Within HSE06 hybrid DFT, Rh substituting for Zn in zinc-blende ZnS (F-43m) (3.7% Rh) is found to have a computed maximum gap around the Fermi energy of 2.048 eV, a computed energy of the lowest unoccupied state relative to the highest occupied state of 2.048 eV, a total magnetic moment per cell of 3 μ_B and a maximum local spin moment of 1.863 μ_B. In experiments on undoped ZnS (sphalerite, F-43m), the band gap is 3.6 eV (at Γ).

Mg substituting for Zn in orthorhombic ZnSiN2 (Pna21) (1 in 8) was studied in TPSS, where its computed maximum gap around the Fermi energy equals 3.357 eV and its computed energy of the lowest unoccupied state relative to the highest occupied state equals 3.357 eV.